[HISS+SOC] MgCu2B2 (I4/mmm): calculated band gap = 0.00 eV
[hybrid DFT (HSE06)] triclinic Li2ScTlS2Se2 (P1): calculated band gap = 2.52 eV
[DFT (PBEsol)] orthorhombic Ir3Ga (Cmmm): calculated band gap = 0.00 eV
[HISS] tetragonal ScHf2Ir3 (P4/mmm): calculated band gap = 0.00 eV